First-principles data

Al2PAs [R3m]; DFT-PBEsol; hole mass (harmonic mean over directions) 0.282 m_e; energy relative to the Cm structure 0.87 meV/atom
monoclinic ordered MgGe0.5Si0.5O3 [Cc]; DFT-PBE; hole mass (harmonic mean over directions) 4.075 m_e
ZnSnO2 [P4mm]; PBE+D3(BJ) (remark: doubtful); hole mass (harmonic mean over directions) 1.079 m_e
orthorhombic zinc silicon nitride [Pna2_1], +1% biaxial strain in the (001) plane, other dimensions held; TPSS; hole mass (harmonic mean over directions) 1.119 m_e